{"formula": "C6Mo3TaW2", "sg": "P3m1", "case": "+1.5% isotropic strain within the (0001) plane", "xc": "r2SCAN meta-GGA", "unit-cell edge length a [Å]": 2.978, "c lattice constant [Å]": 16.95, "ρ [g/cc]": 11.59, "average nearest-neighbor distance [Å]": 2.211, "minimum first-shell coordination distance d_min of Ta [Å]": 2.278, "first-shell Ta bond distance (max.) [Å]": 2.280}
{"formula": "Mo2S2SeTe", "sg": "P3m1", "case": "-1% strain applied along the [0001] axis", "xc": "PBE+D3(BJ)", "unit-cell edge length a [Å]": 3.263, "c lattice constant [Å]": 12.51, "ρ [g/cc]": 6.660, "average nearest-neighbor distance [Å]": 2.499, "minimum first-shell coordination distance d_min of Mo [Å]": 2.425, "first-shell Mo bond distance (max.) [Å]": 2.695}
{"formula": "KMoS2", "sg": "P-1", "case": "+2% strain applied along the [100] axis", "xc": "DFT (PBEsol)", "unit-cell edge length a [Å]": 6.891, "lattice parameter b [Å]": 6.892, "c lattice constant [Å]": 7.445, "ρ [g/cc]": 4.306, "average nearest-neighbor distance [Å]": 2.547, "minimum first-shell coordination distance d_min of S [Å]": 2.359}
{"formula": "Sn2GeSi", "sg": "P-4m2", "case": "+0.5% biaxial strain in the (001) plane", "xc": "DFT (PBEsol)", "unit-cell edge length a [Å]": 4.306, "c lattice constant [Å]": 6.012, "ρ [g/cc]": 5.037, "average nearest-neighbor distance [Å]": 2.618, "minimum first-shell coordination distance d_min of Sn [Å]": 2.611, "first-shell Sn bond distance (max.) [Å]": 2.641}
{"formula": "HfReS2Se2", "sg": "P-6m2", "xc": "rev-vdW-DF2", "unit-cell edge length a [Å]": 3.442, "c lattice constant [Å]": 12.36, "ρ [g/cc]": 7.684, "average nearest-neighbor distance [Å]": 2.540, "minimum first-shell coordination distance d_min of Se [Å]": 2.640, "first-shell Se bond distance (max.) [Å]": 2.640}
{"formula": "AlAuSeTe", "sg": "P4/nmm", "xc": "rev-vdW-DF2", "unit-cell edge length a [Å]": 3.825, "c lattice constant [Å]": 12.79, "ρ [g/cc]": 7.640, "average nearest-neighbor distance [Å]": 2.626, "minimum first-shell coordination distance d_min of Au [Å]": 2.706, "first-shell Au bond distance (max.) [Å]": 2.706}
{"formula": "AgAu4In", "sg": "R3", "case": "+2% isotropic strain within the (0001) plane", "xc": "DFT (PBEsol)", "unit-cell edge length a [Å]": 5.145, "c lattice constant [Å]": 14.08, "ρ [g/cc]": 15.60, "average nearest-neighbor distance [Å]": 2.898, "minimum first-shell coordination distance d_min of In [Å]": 2.901, "first-shell In bond distance (max.) [Å]": 2.970}
{"formula": "CrNbS4", "sg": "P-6m2", "case": "+2.4% biaxial strain in the (0001) plane", "xc": "rVV10", "remark": "doubtful", "unit-cell edge length a [Å]": 3.319, "c lattice constant [Å]": 12.00, "ρ [g/cc]": 3.962, "average nearest-neighbor distance [Å]": 2.438, "minimum first-shell coordination distance d_min of S [Å]": 2.384, "first-shell S bond distance (max.) [Å]": 2.492}
{"formula": "LaCu2", "sg": "P6/mmm", "xc": "r2SCAN meta-GGA", "unit-cell edge length a [Å]": 4.305, "c lattice constant [Å]": 3.851, "ρ [g/cc]": 7.147, "average nearest-neighbor distance [Å]": 2.705, "lab value": "a = 4.346, c = 3.807 Å (AlB2 type, X-ray powder diffraction)"}
{"formula": "K2AgF4", "sg": "I4/mmm", "case": "+1.5% biaxial strain in the (110) plane", "xc": "r2SCAN meta-GGA", "unit-cell edge length a [Å]": 4.248, "c lattice constant [Å]": 13.65, "ρ [g/cc]": 3.534, "average nearest-neighbor distance [Å]": 2.292, "minimum first-shell coordination distance d_min of F [Å]": 2.124, "first-shell F bond distance (max.) [Å]": 2.261}
{"formula": "Lu4ScGaAl2O12", "sg": "R3", "case": "-1.2% uniaxial strain along [1-100]", "xc": "DFT (PBEsol)", "unit-cell edge length a [Å]": 5.276, "c lattice constant [Å]": 28.12, "ρ [g/cc]": 7.729, "average nearest-neighbor distance [Å]": 1.993, "minimum first-shell coordination distance d_min of O [Å]": 1.925, "first-shell O bond distance (max.) [Å]": 2.308}
{"formula": "Ba2LaFe3O9", "sg": "P-3m1", "case": "-2% uniaxial strain along [11-20]", "xc": "DFT-LDA", "unit-cell edge length a [Å]": 5.422, "c lattice constant [Å]": 6.643, "ρ [g/cc]": 7.214, "average nearest-neighbor distance [Å]": 2.052, "minimum first-shell coordination distance d_min of La [Å]": 2.620, "first-shell La bond distance (max.) [Å]": 2.711}
{"formula": "Cd2Mg2S3Se", "sg": "Cmmm", "case": "-1% isotropic strain within the (010) plane", "xc": "DFT (PBE)", "unit-cell edge length a [Å]": 7.623, "lattice parameter b [Å]": 10.99, "c lattice constant [Å]": 3.810, "ρ [g/cc]": 4.668, "average nearest-neighbor distance [Å]": 2.684, "minimum first-shell coordination distance d_min of Cd [Å]": 2.694}
{"formula": "SSeV2", "sg": "C2/m", "xc": "DFT (PBEsol)", "unit-cell edge length a [Å]": 13.48, "lattice parameter b [Å]": 3.211, "c lattice constant [Å]": 5.699, "ρ [g/cc]": 6.303, "average nearest-neighbor distance [Å]": 2.357, "β (conventional cell) [degrees]": 114.5}
{"formula": "Eu3Ge8Sm2Sn2", "sg": "P-3m1", "xc": "PBE+U", "unit-cell edge length a [Å]": 4.295, "c lattice constant [Å]": 24.33}
{"formula": "Hf2N4NbZr", "sg": "P2/m", "case": "+1.2% isotropic strain within the (001) plane", "xc": "DFT (PBE)", "unit-cell edge length a [Å]": 5.596, "lattice parameter b [Å]": 3.230, "c lattice constant [Å]": 5.520, "ρ [g/cc]": 10.56, "average nearest-neighbor distance [Å]": 2.255, "minimum first-shell coordination distance d_min of Hf [Å]": 2.237}
{"formula": "MgO5Zn4", "sg": "R-3m", "xc": "DFT (PBE)", "unit-cell edge length a [Å]": 3.057, "c lattice constant [Å]": 37.38, "ρ [g/cc]": 6.026, "average nearest-neighbor distance [Å]": 2.154, "minimum first-shell coordination distance d_min of Zn [Å]": 2.165, "first-shell Zn bond distance (max.) [Å]": 2.176}
{"formula": "VOsGe", "sg": "Cm", "xc": "DFT (PBE)", "unit-cell edge length a [Å]": 12.91, "lattice parameter b [Å]": 7.149, "c lattice constant [Å]": 6.595, "β (conventional cell) [degrees]": 120.1}
{"formula": "Au2CuIn3Sn6", "sg": "Cm", "xc": "DFT (PBEsol)", "unit-cell edge length a [Å]": 23.66, "lattice parameter b [Å]": 4.329, "c lattice constant [Å]": 5.794, "ρ [g/cc]": 8.475, "average nearest-neighbor distance [Å]": 2.785, "β (conventional cell) [degrees]": 90.92}
{"formula": "Hf3O8Ti", "sg": "Amm2", "xc": "r2SCAN meta-GGA", "unit-cell edge length a [Å]": 3.524, "lattice parameter b [Å]": 7.031, "c lattice constant [Å]": 10.35, "ρ [g/cc]": 9.208, "average nearest-neighbor distance [Å]": 1.994}
{"formula": "Ba2O9SnSrZr2", "sg": "P3m1", "case": "-2% isotropic strain within the (0001) plane", "xc": "DFT (PBE)", "unit-cell edge length a [Å]": 5.818, "c lattice constant [Å]": 7.372, "ρ [g/cc]": 6.205, "average nearest-neighbor distance [Å]": 2.241, "minimum first-shell coordination distance d_min of Sr [Å]": 2.898, "first-shell Sr bond distance (max.) [Å]": 3.007}
{"formula": "CoF6NiRb2", "sg": "P4/mmm", "xc": "PBE+U", "unit-cell edge length a [Å]": 4.159, "c lattice constant [Å]": 8.315}
{"formula": "Hf2SSe3", "sg": "P-3m1", "case": "+2% isotropic strain within the (0001) plane", "xc": "PBE+D3(BJ)", "unit-cell edge length a [Å]": 3.759, "c lattice constant [Å]": 23.81, "ρ [g/cc]": 7.136, "average nearest-neighbor distance [Å]": 2.638, "minimum first-shell coordination distance d_min of Hf [Å]": 2.556, "first-shell Hf bond distance (max.) [Å]": 2.690}
{"formula": "As2S2Te", "sg": "I41md", "xc": "DFT (PBEsol)", "unit-cell edge length a [Å]": 7.941, "c lattice constant [Å]": 8.581, "average of the 4 shortest interatomic distances from the As site [Å]": 2.565}